low-density amorphous InGaZnO<sub>4</sub> (5.53 g/cm³), O atom (bonded to 1 In and 2 Ga; 3.79 Å from the defect) at interstitial H (charge +1; as a hydroxyl; nearest metals Ga at 2.4 Å, Ga at 2.6 Å, Zn at 2.6 Å, Zn at 2.9 Å and Ga at 3.0 Å) by r2SCAN (remark: such values missed their lab check; a learned potential made the glass) -> quadrupole coupling C_Q of ¹⁷O 5.19 MHz, field-gradient asymmetry η 0.57